Computed values

Within GGA-PBEsol, Fe<sub>6</sub>AlAsN<sub>2</sub> in I-42m is found to have a density of states within about 0.2 eV of the Fermi level of 0.657 states/eV per atom, a spin polarisation near the Fermi level of 18.31 % and a largest spin moment on one atom of 1.379 μB.
Au<sub>2</sub>Bi in Fd-3m (at 0.5 GPa) was studied in LDA, where its density of states within about 0.2 eV of the Fermi level equals 0.227 states/eV per atom.
CuPt-ordered InP<sub>0.5</sub>As<sub>0.5</sub> in R3m (under biaxial strain of +1.5% in the (0001) plane) was studied in PET-OMAD-S+D3(BJ) (machine-learned potential), where its lowest optical phonon at the zone centre (negative if imaginary) equals 44.56 cm⁻¹.
Within GGA-PBEsol, VFe2Al in Fm-3m is found to have a volume of 11 Å³ per atom.
Within GGA-PBEsol, YScO3 in P3m1 (at 4.5 GPa) is found to have a volume of 12 Å³ per atom.
Within GGA-PBEsol, ordered GeS<sub>0.5</sub>Te<sub>0.5</sub> in R3m (biaxially strained by +1.5% in the (10-10) plane, cell otherwise fixed) is found to have a mean distance to the nearest neighbour of 2.692 Å, a shortest distance from Ge to its first shell of neighbours of 2.581 Å and a longest distance from Ge to its first shell of neighbours of 2.926 Å.
Within vdW-DF, Mg2AsI in R3m (in the Mg2AsBr lattice) is found to have a theoretical smallest direct gap of 1.065 eV.
TaSn<sub>2</sub>S<sub>3</sub>Se<sub>3</sub> in P3m1 (at 1.5 GPa) was studied in LDA, where its volume equals 21 Å³ per atom.